Simulation summary

L12 Pt3Sn(111), 11.6 Å thick layer; WC; electronic DOS in a window of about ±0.2 eV centered on the Fermi energy 0.772 states/eV per atom
Ba2Sr3Ca4 [C2/m]; vdW-DF3-opt1; calculated bandgap energy 0.0 eV
ZrTa2 [Fd-3m], neutral Ta-on-Zr antisite, 24-atom cell; DFT (PBEsol); electronic DOS in a window of about ±0.4 eV centered on the Fermi energy 1.657 states/eV per atom
Co2PtPd(110) [P4/mmm], 3.7 Å thick layer; DFT (PBEsol); electronic DOS in a window of about ±0.2 eV centered on the Fermi energy 1.536 states/eV per atom; spin polarisation of the electronic states near the Fermi level -75.01 %; largest local spin magnetic moment μ_spin 2.057 Bohr magnetons
Hf2Zr2TiN5 [I4mm], neutral Zr-on-Hf antisite (site 1 of 2), 50-atom cell; HSE03; electronic DOS in a window of about ±0.4 eV centered on the Fermi energy 0.320 states/eV per atom
Ir4P3N5 [P1]; hybrid DFT (HSE06); density 11.54 g cm⁻³; average nearest-neighbor distance 1.778 Å; lattice constant a 5.132 Å; lattice constant b 5.246 Å; length of lattice vector c 5.259 Å; average distance between each N atom and its closest neighbour 1.577 Å
ScInGaN3 [C2/m], neutral N vacancy (VN) (next to 3 Ga, 1 In and 2 Sc), 24-atom host supercell, chemical potentials taken from the elemental phases; DFT (PBEsol); ΔE_f 2.4 eV
PdNiSi2 [P21/m]; optB86b-vdW; calculated bandgap energy 0.0 eV
VNi14Ga [P4/mmm], neutral Ni vacancy (site 3 of 5), 32-atom cell; DFT (r2SCAN) (remark: doubtful); electronic DOS in a window of about ±0.4 eV centered on the Fermi energy 1.001 states/eV per atom; spin polarisation of the electronic states near the Fermi level -61.62 %; net spin magnetisation per cell 12.66 Bohr magnetons; largest local spin magnetic moment μ_spin 0.979 Bohr magnetons
Ti5Nb5Mo2 [C2/m], neutral Ti-on-Nb antisite (next to 4 Nb and 10 Ti), 36-atom cell, from the pure elements; rev-vdW-DF2 (remark: doubtful: it includes the strain energy of another functional's geometry); ΔE_f 0.1 eV
Ti4NiZn [P4/mmm]; hybrid DFT (HSE06); calculated bandgap energy 0.0 eV
Rb2HgGeSe4 [I-4]; r2SCAN+SOC; hole effective mass m_h* harmonically averaged over directions 0.800 m_e
Pt2Ni(001) [I4/mmm], 22.0 Å thick layer; HSEsol; vacuum work function 5.8 eV
RhAsP [P1], neutral P vacancy (VP) (site 2 of 2), supercell size: 36 atoms; hybrid DFT (HSE06); calculated energy separation between the highest filled and lowest empty states 0.000 eV
Li8Rh4AlGa3 [P-43m]; hybrid DFT (HSE06); electronic DOS in a window of about ±0.4 eV centered on the Fermi energy 0.257 states/eV per atom
SbTeBr [C2/m]; mBEEF; calculated largest gap near E_F 0.968 eV; calculated energy separation between the highest filled and lowest empty states 0.968 eV
La2CoRhO6 [R-3], (11-20) surface, 5.6 Å film; DFT (PBEsol); magnetic moment per atom 0.2 μ_B/atom
SrTcO3 [C2/m]; DFT (r2SCAN) (remark: doubtful); hole effective mass m_h* harmonically averaged over directions 2.312 m_e
Tb2BiO2 [I4/mmm], (100) surface, 5.8 Å film; DFT (PBEsol); average nearest-neighbor distance 2.342 Å; vertical distance between the film's topmost and bottommost nuclei 3.968 Å; shortest nearest-neighbor distance 2.117 Å
La4Ag3Cu(110) [P4/mmm], 10.5 Å thick layer; HSE03 (remark: doubtful: it includes the strain energy of another functional's geometry); surface energy 0.8 J m⁻²
In2GaN3 [P31m], neutral In vacancy (VIn) (site 2 of 2), 36-atom host supercell, chemical potentials taken from the elemental phases; MACE-MPA-0 (machine-learned potential); ΔE_f 4.0 eV
Y8C3Se4O [R-3m], neutral interstitial Se (Se_i), 32-atom host supercell, chemical potentials taken from the elemental phases; PET-OMAD-S (machine-learned potential); ΔE_f 0.6 eV
Pd3Au2AgSn6 [C2/m], Ga atom occupying a Sn lattice site (GaSn) (next to 2 Ag, 1 Au and 3 Pd), 1 of 18 replaced; MS-B86bl (remark: doubtful: it includes the strain energy of another functional's geometry); substitutional energy 0.1 eV
V2MoB6 [P6/mmm], neutral V vacancy, 54-atom cell, from the pure elements; r2SCAN+SOC; ΔE_f 1.6 eV